Calculated properties

The reaction C3H9OSi* + H* → C3H10OSi at a full inhibitor layer of (dimethylamino)trimethylsilane (bound by SiMe3(NMe2) + H* → SiC3H9* + C2H7N; 0.7 per nm²) on SiOCH model surface of methylated a-SiO2 (2.8 Si-CH3/nm², 1.4 OH/nm²) (supercell area of 1.45 nm²) was studied in r2SCAN+rVV10 (remark: this method missed its lab check on layers' densities and losses; from a constrained structure, not a true saddle; one patch of a glass that a learned potential made; the products lie above the transition state; the saddle may be that of another motion; the slab may have a lower form), where its activation energy equals 5.67 eV.